{"formula": "In₄Al₂AsSb₅", "sg": "P3m1", "xc": "SevenNet-0 (machine-learned potential)", "mean atomic volume [Å^3/atom]": 33.1}
{"formula": "Si₂CGe", "sg": "P4̄m2", "case": "(001)-plane biaxial strain: -2%", "xc": "LDA (VWN)", "density of states within about 0.2 eV of the Fermi energy [states/eV per atom]": 0.243}
{"formula": "RuSi₂", "sg": "Fm3̄m", "xc": "r²SCAN+rVV10", "density of states within about 0.2 eV of the Fermi energy [states/eV per atom]": 0.688, "mean carrier speed at the Fermi energy [10⁵ m/s]": 6.140}
{"formula": "CaSrTi₂O₆", "sg": "Pmm2", "xc": "PBE+U", "remark": "doubtful", "hole eff. mass (directional harmonic avg.) [m_0]": 1.168}